Simulation summary

Formula; Symmetry; Case; Functional; Remark; Result
cubic perovskite CdKF3; -; -; PBE; doubtful; hole mass (harmonic mean over directions) 0.958 m_e
IrCo2Pt; I-4m2; -1% biaxial strain in the (100) plane; SevenNet-0 (machine-learned potential); -; "energy relative to the unstrained cell 1.018 meV/atom; mean in-plane stress, positive in tension -1.233 GPa"